First-principles data

When Li3NbO4 (space group I-42m) is calculated with PBEsol, the conduction-band effective mass is 2.42 m0. When Hg4Se3S (space group P-1) is calculated with rev-vdW-DF2, the conduction-band effective mass is 0.28 m0. We ran r2SCAN on SnSiO4 (space group P312) (P312 order with 88% unlike pairs) and found that its conduction-band effective mass is 0.67 m0. When CoAsO4 (space group P2/m) is calculated with vdW-DF2 (remark: doubtful), the conduction-band effective mass is 1.16 m0. When In2Te2ClBr (space group Cm) is calculated with vdW-DF-cx, the conduction-band effective mass is 0.38 m0. When C7H7NO2S4 (space group P21/c) (at 2 GPa) is calculated with HSE06+D3, the conduction-band effective mass is 2.62 m0. We ran rSCAN on BaFeSeO6 (space group P312) (remark: doubtful) and found that its conduction-band effective mass is 5.49 m0. We ran r2SCAN on AlBiO3 (space group C2/m) ((001) plane strained biaxially by +1%) and found that its conduction-band effective mass is 0.74 m0. We ran r²SCAN+D4 on C2H8ClN5O (space group P-1) (uniaxial strain ∥ [001]: -4.5%, transverse dimensions constant) (remark: doubtful) and found that its conduction-band effective mass is 4.75 m0. We ran HSE06 on In3Al3P2As4 (space group P3m1) (+1.5% (0001) biaxial strain, out-of-plane dimension fixed) and found that its conduction-band effective mass is 0.09 m0. When LiAsO2 (space group P2_1/m) is calculated with LDA (remark: doubtful: it relaxed to a cell whose proportions differ from the given one's by over 8%), the conduction-band effective mass is 0.80 m0. When tetragonal perovskite KNbO3 ((110) plane strained biaxially by -2%) is calculated with GLLB-SC (remark: doubtful), the conduction-band effective mass is 0.54 m0. When CdI2-type NiO2 (shear strain of +3.38% between the [11-20] and [1-100] directions) is calculated with TM (remark: doubtful), the conduction-band effective mass is 0.84 m0. We ran TASK on CS2 (space group P42/mnm) (remark: doubtful) and found that its conduction-band effective mass is 1.92 m0. When Cl (space group Pbca) (at 6 GPa) is calculated with HSE06+D3, the conduction-band effective mass is 1.08 m0. When Li5AgO4 (space group C2/m) is calculated with SCAN, the conduction-band effective mass is 1.02 m0.